Bi₂TeO₆ (Cmce) | r2SCAN meta-GGA | electron occupation of the 5p subshell per tellurium atom: 1.3 | occupied Te 5p band centre relative to the VBM: -5.95 eV | electron occupation of the 2p subshell per oxygen atom: 5.0 | occupied O 2p band centre relative to the VBM: -2.55 eV
Sr2Rh3PtSb4 (P-4m2), 121Sb Mössbauer spectrum | r2SCAN meta-GGA | mean isomer shift δ with respect to InSb: 1.46 mm/s
YCoRhSi2 (I-4m2) | r2SCAN meta-GGA | Co–Si nearest-neighbor distance: 2.33 Å | Rh–Si nearest-neighbor distance: 2.33 Å | Y–Si nearest-neighbor distance: 3.05 Å
LaRhSbO (P4/nmm) | r2SCAN meta-GGA | La–O nearest-neighbor distance: 2.41 Å | Rh–Sb nearest-neighbor distance: 2.59 Å
CuAl (Cm) | r2SCAN meta-GGA | copper 3d density of states at the Fermi energy per eV per copper atom: 0.066 | aluminum 3p density of states at the Fermi energy per eV per aluminum atom: 0.18
Pd5In3 (Pbam) | r2SCAN meta-GGA | N(EF): 0.41 per eV per atom
Ca₂PtSi₂ (C2/m) | r2SCAN meta-GGA | modulus of elasticity in shear: 44.0 GPa | modulus of elasticity in tension: 110 GPa | transverse contraction ratio: 0.25 | density ρ: 5.32 g/cc | bulk modulus −V(∂P/∂V): 73.5 GPa | universal anisotropy index A^U: 0.45
Sc8C3OSe3 (R-3m) | r2SCAN meta-GGA | electron occupation of the 4p subshell per selenium atom: 4.7 | occupied Se 4p band center relative to the Fermi level: -4.44 eV
CaFe2Si2 (I4/mmm) | r2SCAN meta-GGA | Vzz(Si): 1.84 ×10²¹ V/m² | quadrupole asymmetry parameter for silicon: 0.03
MnTaS₄ (P2/m) | r2SCAN+rVV10 | Vzz(Mn): 2.40 ×10²¹ V/m² | quadrupole asymmetry parameter for manganese: 0.11 | Mn quadrupolar coupling constant CQ (absolute value): 19.1 MHz | frequency of the uppermost Mn NQR line: 5.72 MHz | Vzz(Ta): 14.6 ×10²¹ V/m² | quadrupole asymmetry parameter for tantalum: 0.88
Ag2Au4Sb (I4/mmm) | r2SCAN meta-GGA | silver 4d density of states at the Fermi energy per eV per silver atom: 0.043 | gold 5d density of states at the Fermi energy per eV per gold atom: 0.096 | antimony 5s density of states at the Fermi energy per eV per antimony atom: 0.023 | antimony 5p density of states at the Fermi energy per eV per antimony atom: 0.60
RbKAs₂P (Fmmm) | r2SCAN+rVV10 | electron effective mass along the c axis: 0.25 m0 | me* along a: 1.1 m0 | electron m* (∥ b): 1.5 m0
Cs₃Li₂UBr₉ (P3̄m1) | r2SCAN+U | E_VBM − E_VBM(opposite spin): 0.16 eV | energy separation between the spin-up and spin-down conduction band minima: 1.02 eV
UPtSn (P-62m) | r2SCAN meta-GGA | electron occupation of the 6d subshell per uranium atom: 2.5 | occupied U 6d band center relative to the Fermi level: -3.25 eV | electron occupation of the 5f subshell per uranium atom: 3.1 | occupied U 5f band center relative to the Fermi level: -0.56 eV | electron occupation of the 5d subshell per platinum atom: 8.8 | occupied Pt 5d band center relative to the Fermi level: -4.07 eV
CoTe2 (P63mc) | r2SCAN+rVV10 | Co–Te nearest-neighbor distance: 2.53 Å
Y₄RuCu₂In (R3̄m) | r2SCAN meta-GGA (remark: metallic, and in good metals electrons carry most of the heat) | K/G: 2.47 | longitudinal wave speed cL: 4.31 km s⁻¹ | sound velocity vT (shear mode): 2.21 km s⁻¹ | average speed of sound: 2.48 km s⁻¹ | θ_Debye: 263 K | minimal lattice thermal conductivity (k_min): 0.62 W m-1 K-1
Ca₅CrN₅ (Pbcm) | r2SCAN meta-GGA | average volume of calcium atoms by Bader partitioning: 13.1 Å^3 | average volume of chromium atoms by Bader partitioning: 8.5 Å^3 | average volume of nitrogen atoms by Bader partitioning: 18.5 Å^3
FrH2AsO4 (Fdd2) | r2SCAN meta-GGA | average net Bader charge per Fr atom: 0.93 e | average net Bader charge per H atom: 0.66 e | average net Bader charge per As atom: 2.81 e | average net Bader charge per O atom: -1.26 e
Ba₃TeO₄Br₂ (Amm2) | r2SCAN+rVV10 | calculated band gap Eg: 3.67 eV
K₂NaPbF₈ (P2/m) | r2SCAN meta-GGA | hole eff. mass (3° from a): 13 m0 | b-axis hole mass mh,b: 32 m0 | effective hole mass along a direction tilted 3° from the normal to the a–b plane: 37 m0
Na₄MnO₄ (P1̄) | r2SCAN+U shifted to the HSE06 gap | calculated energy difference ΔE (absorption onset minus band gap): 0.18 eV | absorption threshold for vertical transitions at α = 10 μm⁻¹: 3.74 eV | optical absorption coefficient for vertical transitions at a wavelength of 589 nm: 0.00 per μm | theoretical maximum power conversion efficiency of a 0.5 μm thick solar cell from direct absorption: 9.9 %
Sr₂Rh₃PtSn₄ (P4̄m2) | r2SCAN meta-GGA | Drude plasma frequency: 3.99 eV | root-mean-square Fermi velocity: 4.40 ×10⁵ m/s | ρ0λ product: 14.5 ×10⁻¹⁶ Ω m² | lowest Drude plasma frequency: 2.45 eV | largest intraband plasma frequency: 4.56 eV | ρλ product along the best axis: 11.1 ×10⁻¹⁶ Ω m²
RhSbP (P2₁/c) | r2SCAN shifted to the HSE06 gap | refractive index n along [010] at λ = 589 nm: 4.47 | n at 589 nm along the indicatrix axis 31° from the crystallographic c axis: 4.77 | n (λ = 589 nm, E at 54° to a): 5.39
Tl2BaSnTe4 (I-42m) | r2SCAN + SOC | hole-band spin splitting: 2 meV | valence-band spin-splitting constant: 0.12 eV Å | conduction-band spin splitting Δc: 78 meV
LaNiAu2 (Cmcm) | r2SCAN meta-GGA | C11: 153 GPa | C12: 86.4 GPa | C13: 102 GPa | C22: 149 GPa | C23: 80.5 GPa | C33: 160 GPa
Li5Cu4P6 (Immm) | r2SCAN meta-GGA | ε2^inter(3 eV): 8.4 | ε2^inter(5 eV): 9.9
Zr₂Zn₂GaAl (P6̄m2) | r2SCAN meta-GGA | wavelength of the reflectance dip: 440 nm | R at the reflectance dip: 43 %
Ag₄Au₃ (Immm) | r2SCAN meta-GGA | average volume of silver atoms by Bader partitioning: 16.0 Å^3 | average volume of gold atoms by Bader partitioning: 19.2 Å^3
Ag2Zn (P-3m1) | r2SCAN meta-GGA | ε2^inter(0.5 eV): 5.2 | ε2^inter(0.75 eV): 1.3 | ε2^inter(1 eV): 0.66 | ε2^inter(1.25 eV): 2.1 | ε2^inter(1.5 eV): 8.1 | ε2^inter(2 eV): 4.5
BaPt₂Ga₄ (Immm) | r2SCAN meta-GGA | CIELAB lightness L*: 79 | redness (a*): 2 | b* value: 14 | chroma in the CIE L*a*b* colour space: 14
SrCaPdAg (F4̄3m) | r2SCAN meta-GGA | average volume of strontium atoms by Bader partitioning: 19.2 Å^3 | average volume of calcium atoms by Bader partitioning: 15.2 Å^3 | average volume of palladium atoms by Bader partitioning: 34.7 Å^3 | average volume of silver atoms by Bader partitioning: 32.4 Å^3
CsRbReS₄ (P2₁/m) | r2SCAN+rVV10 | N(EF): 0.49 per eV per atom